DFT results

Crystal & Case & Method & Remark & Result \\
\hline
C6H5N3(aq) ⇌ H⁺(aq) + C6H4N3⁻(aq) & ligand, in any protonation state: benzotriazole & ωB97M-V/SMD//B3LYP-D4 with no outer waters and a literature proton hydration energy & this method missed its lab check; the method's mean absolute error on like measurements is 3.0 log units & pKa at 25 °C 10.9; standard Gibbs energy of reaction at 25 °C 62.1 kJ/mol \\
C4H8NO4⁺ = C4H7NO4 + H⁺ in aqueous solution & ligand, in any protonation state: iminodiacetate & LC-ωPBE-D3(BJ)/SMD//B3LYP-D4 with no outer waters and a literature proton hydration energy & the same calculation in ωB97M-V/SMD missed its lab check; the method's mean absolute error on like measurements is 3.8 log units & pKa at 25 °C 2.2 \\
the aqueous equilibrium [Ru(C2HO4)(H2O)5]²⁺ ⇌ [Ru(C2O4)(H2O)4]⁺ + H2O + H⁺ & ligand, in any protonation state: oxalate & ωB97M-V/SMD//B3LYP-D4 with no outer waters and a literature proton hydration energy & this method missed its lab check; the method's mean absolute error on like measurements is 4.1 log units & pKa at 25 °C -10.6; standard Gibbs energy of reaction at 25 °C -60.5 kJ/mol \\
acid dissociation [Ta(O2)(OH)3(H2O)2] ⇌ [Ta(O2)(OH)4(H2O)]⁻ + H⁺ in water & ligand, in any protonation state: peroxide & ωB97M-V/SMD//B3LYP-D4 with no outer waters and a literature proton hydration energy & this method missed its lab check; the method's mean absolute error on like measurements is 4.1 log units & pKa at 25 °C 4.9; standard Gibbs energy of reaction at 25 °C 28.2 kJ/mol \\
the aqueous equilibrium [LaCl(H2O)7]²⁺ ⇌ [LaCl(OH)(H2O)6]⁺ + H⁺ & - & r2SCAN-D4/SMD//B3LYP-D4 with 12 explicit outer waters & the same calculation in ωB97M-V/SMD missed its lab check; the method's mean absolute error on like measurements is 2.6 log units; a species may have a lower form & pKa at 25 °C 7.1 \\
loss of H⁺ from [Sr(H2PO4)(H2O)7]⁺ to give [Sr(HPO4)(H2O)7] in water & ligand, in any protonation state: phosphate & r2SCAN-D4/SMD//B3LYP-D4 with no outer waters and a literature proton hydration energy & the same calculation in ωB97M-V/SMD missed its lab check; the method's mean absolute error on like measurements is 4.0 log units & pKa at 25 °C 6.8 \\
the aqueous equilibrium [Sn(HO2)(OH)3(H2O)2] ⇌ [Sn(HO2)(OH)4(H2O)]⁻ + H⁺ & ligand, in any protonation state: peroxide & ωB97M-V/SMD//B3LYP-D4 with 12 explicit outer waters & this method missed its lab check; the method's mean absolute error on like measurements is 1.6 log units & pKa at 25 °C 4.0; standard Gibbs energy of reaction at 25 °C 23.0 kJ/mol \\
loss of H⁺ from [Ag(NH3)(H2O)]⁺ to give [Ag(NH3)(OH)] in water & - & PBE0-D3(BJ)/SMD//B3LYP-D4 with 12 explicit outer waters & the same calculation in ωB97M-V/SMD missed its lab check; the method's mean absolute error on like measurements is 2.2 log units & pKa at 25 °C 6.8 \\
[In(NH2OH)(H2O)5]³⁺(aq) ⇌ [In(NH2OH)(OH)(H2O)4]²⁺(aq) + H⁺(aq) & ligand, in any protonation state: hydroxylamine & DLPNO-CCSD(T)/CBS//B3LYP-D4 plus ωB97M-V/SMD solvation with no outer waters and a literature proton hydration energy & the same calculation in ωB97M-V/SMD missed its lab check; the method's mean absolute error on like measurements is 4.4 log units & pKa at 25 °C -1.3 \\
[Cr(NH3)4(H2O)2]³⁺(aq) ⇌ [Cr(NH3)4(OH)(H2O)]²⁺(aq) + H⁺(aq) & - & ωB97M-V/C-PCM//B3LYP-D4 with no outer waters and a literature proton hydration energy & the same calculation in ωB97M-V/SMD missed its lab check & pKa at 25 °C -5.4 \\
WO2(H3SiO4)(OH)(H2O)2(aq) = WO3(H3SiO4)⁻ + 2 H2O + H⁺ & ligand, in any protonation state: silicate & ωB97M-V/SMD//B3LYP-D4 with 12 explicit outer waters plus a DLPNO-CCSD(T) correction found without them & the same calculation in ωB97M-V/SMD missed its lab check; the method's mean absolute error on like measurements is 1.9 log units & pKa at 25 °C 2.3 \\
reaction [Ce(C2H4NO2)(H2O)7]²⁺ ⇌ [Ce(C2H4NO2)(OH)(H2O)5]⁺ + H2O + H⁺ in aqueous solution & ligand, in any protonation state: glycinate & PBE0-D3(BJ)/SMD//B3LYP-D4 with no outer waters and a literature proton hydration energy & the same calculation in ωB97M-V/SMD missed its lab check; the method's mean absolute error on like measurements is 4.1 log units & pKa at 25 °C 7.9 \\
the aqueous equilibrium [GaF3(H2O)3] ⇌ [GaF3(OH)(H2O)2]⁻ + H⁺ & - & r2SCAN-D4/SMD//B3LYP-D4 with no outer waters and a literature proton hydration energy & the same calculation in ωB97M-V/SMD missed its lab check; the method's mean absolute error on like measurements is 4.0 log units & pKa at 25 °C 7.8 \\
equilibrium HCO3⁻(aq) ⇌ CO3²⁻(aq) + H⁺(aq) & ligand, in any protonation state: carbonate & ωB97M-V/SMD//B3LYP-D4 with 12 explicit outer waters & the method's mean absolute error on like measurements is 1.1 log units & pKa at 25 °C 10.6; standard Gibbs energy of reaction at 25 °C 60.6 kJ/mol \\
[Sn(OH)(H2O)5]³⁺(aq) ⇌ [Sn(OH)2(H2O)4]²⁺(aq) + H⁺(aq) & - & ωB97M-V/SMD//B3LYP-D4 with 12 explicit outer waters & this method missed its lab check; the method's mean absolute error on like measurements is 1.6 log units & pKa at 25 °C -2.0; standard Gibbs energy of reaction at 25 °C -11.2 kJ/mol \\
equilibrium C2HO4⁻(aq) ⇌ C2O4²⁻(aq) + H⁺(aq) & ligand, in any protonation state: oxalate & ωB97M-V/SMD//B3LYP-D4 with no outer waters and a literature proton hydration energy & this method missed its lab check; the method's mean absolute error on like measurements is 3.0 log units & pKa at 25 °C 7.6; standard Gibbs energy of reaction at 25 °C 43.6 kJ/mol \\
reaction [TiCl(OH)(H2O)4]²⁺ ⇌ [TiOCl(H2O)4]⁺ + H⁺ in aqueous solution & - & ωB97M-V/C-PCM//B3LYP-D4 with no outer waters and a literature proton hydration energy & the same calculation in ωB97M-V/SMD missed its lab check & pKa at 25 °C -16.4 \\
acid dissociation [Ti(C2O4)(OH)2(H2O)2] ⇌ [Ti(C2O4)(OH)3(H2O)]⁻ + H⁺ in water & ligand, in any protonation state: oxalate & PBE0-D3(BJ)/SMD//B3LYP-D4 with 12 explicit outer waters & the same calculation in ωB97M-V/SMD missed its lab check; the method's mean absolute error on like measurements is 2.2 log units & pKa at 25 °C 3.0 \\
reaction [Al(HO2)(H2O)5]²⁺ ⇌ [Al(HO2)(OH)(H2O)4]⁺ + H⁺ in aqueous solution & ligand, in any protonation state: peroxide & r2SCAN-D4/SMD//B3LYP-D4 with no outer waters and a literature proton hydration energy & the same calculation in ωB97M-V/SMD missed its lab check; the method's mean absolute error on like measurements is 4.0 log units & pKa at 25 °C 0.6 \\
the aqueous equilibrium [Co(C3H4N2)(H2O)5]³⁺ ⇌ [Co(C3H3N2)(H2O)5]²⁺ + H⁺ & ligand, in any protonation state: imidazole & r2SCAN-D4/SMD//B3LYP-D4 with no outer waters and a literature proton hydration energy & the same calculation in ωB97M-V/SMD missed its lab check; the method's mean absolute error on like measurements is 4.0 log units; a ligand is largely a radical, so the oxidation state is only formal; a species may have a lower form & pKa at 25 °C -4.6 \\
[Sb(OH)2(H2O)2]⁺ = [Sb(OH)3] + H2O + H⁺ (aqueous) & - & r2SCAN-D4/SMD//B3LYP-D4 with 12 explicit outer waters & the same calculation in ωB97M-V/SMD missed its lab check; the method's mean absolute error on like measurements is 2.6 log units & pKa at 25 °C 0.5 \\
H⁺ dissociation from aqueous [AsO2(OH)2]⁻ to form [AsO3(OH)]²⁻ & - & r2SCAN-D4/SMD//B3LYP-D4 with no outer waters and a literature proton hydration energy & the same calculation in ωB97M-V/SMD missed its lab check; the method's mean absolute error on like measurements is 4.0 log units & pKa at 25 °C 13.7 \\
acid dissociation [AuCl3(H2O)] ⇌ [AuCl3(OH)]⁻ + H⁺ in water & - & ωB97M-V/C-PCM//B3LYP-D4 with no outer waters and a literature proton hydration energy & the same calculation in ωB97M-V/SMD missed its lab check & pKa at 25 °C -6.5 \\
VO(O2)(OH)(H2O)3(aq) = VO(O2)(OH)2⁻ + 2 H2O + H⁺ & ligand, in any protonation state: peroxide & r2SCAN-D4/SMD//B3LYP-D4 with no outer waters and a literature proton hydration energy & the same calculation in ωB97M-V/SMD missed its lab check; the method's mean absolute error on like measurements is 4.0 log units & pKa at 25 °C -5.7 \\